DFT results

We ran GFN1-xTB (tight binding) on In5AlN6 [P3m1] (+1.5% biaxial strain in the (0001) plane, other dimensions held) and found that its energy relative to the unstrained cell is 4.029 meV/atom and its mean in-plane stress, positive in tension is 2.513 GPa.